Q: What does r²SCAN give for BaPa₂N₄ (Fd3̄m)?
A: The field gradient Vzz (Ba) is 0.00 ×10²¹ V/m², the field gradient Vzz (Pa) is -79.4 ×10²¹ V/m², the field gradient's asymmetry (Pa) is 0.00, the field gradient Vzz (N) is -0.147 ×10²¹ V/m², the field gradient's asymmetry (N) is 0.00 and the quadrupole coupling size (N) is 0.073 MHz.